Computed values

compound	space group	case	method	remark	result
monoclinic hafnium oxide	P21/c	Au interstitial (Au_i), net spin 1 μB at charge 0 and 0 μB at charge -1	HISS	one charge is never the lowest (negative U); such values missed their lab check	structural relaxation energy of the q = 0 state from the atomic positions of the q = -1 state 1.72 eV; structural relaxation energy of the q = -1 state from the atomic positions of the q = 0 state 1.30 eV
alpha-quartz silica	P3221	oxygen–silicon divacancy (VO–VSi), net spin 0 μB at charge +2 and 1 μB at charge +1, in a metastable form at charge +2	r²SCAN	a lower electronic state was found; it has rearranged away from the named sites; one charge is never the lowest (negative U); an unsure charge correction; less sure for a partly filled level; one charge would lose its carrier to a band; such values missed their lab check	structural relaxation energy of the q = +1 state from the atomic positions of the q = +2 state 3.83 eV